NiFeSe4 [C2/m], sheet, N = 2 layers by DFT-LDA -> calculated band gap 0.0 eV
Zn3STe2 [Imm2], (100)-oriented surface, film thickness 12.4 Å by HSE -> calculated band gap 2.8 eV
PdTi2N [R-3m] by HSE -> calculated band gap 0.0 eV
AgNbHf2 [P4/mmm], (110)-oriented surface, film thickness 4.8 Å by HISS -> calculated band gap 0.0 eV
Pt2Ti2S6TeSe [P1] by HSE06+D3(BJ) -> calculated band gap 0.6 eV
WVO4 [Pbcn], (010) surface, 5.5 Å film by HSE (remark: not the ground state) -> calculated band gap 1.6 eV
Ni5Sc4Sr [P4/mmm], (110)-oriented surface, film thickness 9.0 Å by r2SCAN+rVV10 -> calculated band gap 0.0 eV
Ga2ScN3 [Cmc21], (110)-oriented surface, film thickness 9.7 Å by HSE -> calculated band gap 3.3 eV